Calculated properties

ωB97M-V//ωB97X-D3(BJ) gives the gas-phase dissociation SeI4⁻ (rearranged) → SeI3⁻ + I (remark: not checked against measurements) an energy of dissociation at 0 K of 0.62 eV.
ωB97M-V//ωB97X-D3(BJ) predicts that the gas-phase dissociation AsH2(OMe)⁻ → AsH2⁻ + OCH3 (remark: not checked against measurements; the ion is at best metastable) has an energy of dissociation at 0 K of 1.18 eV.
ωB97M-V//ωB97X-D3(BJ) predicts that the reaction HfCl2(NH2)2⁺(g) → HfCl(NH2)2⁺(g) + Cl(g) (remark: not checked against measurements) has an energy of dissociation at 0 K of 2.59 eV.
ωB97M-V//ωB97X-D3(BJ) predicts that the O⁻ + TiH2 dissociation channel of isolated Ti(O)H2⁻ (remark: not checked against measurements; unsure, as CCSD(T) disagrees) has an energy of dissociation at 0 K of 7.04 eV.
ωB97M-V//ωB97X-D3(BJ) predicts that the dissociation of C2H5⁺ into CH3⁺ and CH2 in the gas phase (parent molecule: ethyl radical) (remark: not checked against measurements) has an energy of dissociation at 0 K of 6.02 eV.
ωB97M-V//ωB97X-D3(BJ) gives the gas-phase dissociation CoCl2(PMe3)⁺ → CoCl(PMe3)⁺ + Cl (remark: not checked against measurements) an energy of dissociation at 0 K of 2.44 eV.
ωB97M-V//ωB97X-D3(BJ) gives the AlF(NH2) + NH2⁺ product channel in the gas-phase dissociation of AlF(NH2)2⁺ (remark: not checked against measurements) an energy of dissociation at 0 K of 6.25 eV.
ωB97M-V//ωB97X-D3(BJ) predicts that the gas-phase dissociation HNEt2⁺ → CH3CHNHCH2CH3⁺ + H (parent molecule: diethylamine) (remark: not checked against measurements) has an energy of dissociation at 0 K of 1.07 eV.
ωB97M-V//ωB97X-D3(BJ) predicts that the dissociation of gaseous RuClBr⁺ into RuCl and Br⁺ (remark: not checked against measurements; includes a large, rough spin-orbit shift) has an energy of dissociation at 0 K of 5.29 eV.
ωB97M-V//ωB97X-D3(BJ) gives the gas-phase dissociation GaH2(SiMe3)⁻ → GaH(SiMe3) + H⁻ (remark: not checked against measurements) an energy of dissociation at 0 K of 3.05 eV.
ωB97M-V//ωB97X-D3(BJ) predicts that the gas-phase dissociation YCl2(OMe)⁺ → YCl(OMe)⁺ + Cl (remark: not checked against measurements) has an energy of dissociation at 0 K of 1.54 eV.
ωB97M-V//ωB97X-D3(BJ) gives the gas-phase dissociation InBr3(NCMe)⁻ (in loosely held pieces) → InBr2(NCMe)⁻ (as loosely held pieces) + Br (NCMe: acetonitrile) (remark: not checked against measurements) an energy of dissociation at 0 K of 2.20 eV.